Calculated properties

With GGA-PBE, we obtain for a neutral nitrogen monovacancy in NbTa₂N₃ (space group P6̄) (36-atom cell, from the pure elements) (remark: doubtful: it includes the strain energy of another functional's geometry) a formation energy of 2.94 eV.
Calculations on a sheet of ScBi3S2Se2Te2 with GGA-PBEsol yield a mean electron effective mass of 0.17 electron masses.
Calculations on a sheet of rhombohedral Sb2Te3 (space group R-3m) (3 layers) with PBE+D3(BJ) yield a cleavage energy of 0.48 J/m².
Calculations on ScSbSeTe2 (space group R3m) with DFT-LDA (remark: doubtful) yield a density of states within about 0.2 eV of the Fermi level of 0.019 states/eV per atom.
Calculations on the (110) surface of TiSi (space group Fm-3m) (7.2 Å film) with GGA-PBEsol (remark: doubtful: it includes the strain energy of another functional's geometry) yield a surface energy of 2.16 J/m².
Calculations on a sheet of Bi4Te3S3 with GGA-PBEsol yield an ionization potential of 5.62 eV.
Calculations on a neutral indium monovacancy in niobium indium carbide MAX phase (space group P6₃/mmc) (32-atom cell) with GGA-PBE yield a mean outward shift of the defect site's first shell of neighbours of -0.007 Å and a largest shift of a host atom of 0.077 Å.
With HSE06 hybrid DFT, we obtain for the (110) surface of zinc-blende AlP (space group F-43m) (5.8 Å film) a theoretical smallest direct gap of 1.258 eV. As measured, bulk AlP (F-43m) has a smallest direct gap of 3.62 eV.
With GGA-PBE, we obtain for the (10-10) surface of α-NiS (space group P63/mmc) (11.8 Å film) a density of states within about 0.2 eV of the Fermi level of 0.676 states/eV per atom.
With DFT-LDA, we obtain for an ordered Sc₀.₅Al₀.₅N(112̄0) slab (space group R3̄m) (6.0 Å film) an ionization potential of 4.29 eV.
With DFT-LDA, we obtain for a cadmium dopant on an aluminum site (site 1 of 3) in ordered Sc₀.₂₅Al₀.₇₅N (space group P3m1) (1 in 12) a largest spin moment on one atom of 0.301 μB.
With GGA-PBEsol, we obtain for Pt₃Rb₂S₄ (space group Fmmm) (remark: doubtful) a mean electron effective mass of 0.86 electron masses.